Compound & Space group & Theory & Remark & Formation energy [eV per atom] \\
\hline
VSTe & I212121 & r2SCAN & - & -0.5 \\
In$_5$Sc$_3$ & No. 65 & MACE-MPA-0 (machine-learned potential) & - & -0.4 \\
Sn$_2$Te & No. 63 & r2SCAN+rVV10 & - & -0.1 \\
Cd$_3$Sn$_3$SSe$_5$ & No. 156 & PBEsol & - & -0.4 \\
AuTa & No. 67 & HSE06 & doubtful: it includes the strain energy of another functional's geometry & -0.1 \\
MnNiSn & P63/mmc & PBEsol & - & -0.1 \\
ZnNaRbS$_2$ & No. 15 & r2SCAN & - & -1.2 \\
Au$_2$Mo & No. 71 & WC & doubtful: it includes the strain energy of another functional's geometry & 0.3 \\
SbAlPAs & Cm & vdW-DF2 & doubtful: it includes the strain energy of another functional's geometry & -0.1 \\
CaGeTe$_2$O$_8$ & No. 166 & PBEsol & - & -1.2 \\
SnIn$_4$Se$_4$ & No. 205 & PET-MAD-S 1.6 (machine-learned potential) & - & -0.6 \\
YMgAl4 & F-43m & HSE06 & doubtful: it includes the strain energy of another functional's geometry & -0.3 \\
C$_{10}$H$_8$N$_2$O$_2$Se & No. 2 & SevenNet-l3i5+D3(BJ) (machine-learned potential) & - & -0.1 \\
C$_{16}$H$_{22}$Br$_6$F$_2$Sb$_2$Sn & No. 2 & SevenNet-l3i5+D3(BJ) (machine-learned potential) & - & -0.2 \\
TaNi4 & R-3m & PBEsol & - & 0.2 \\
Bi$_2$MgN & No. 194 & HSE06 & doubtful: it includes the strain energy of another functional's geometry & 0.6 \\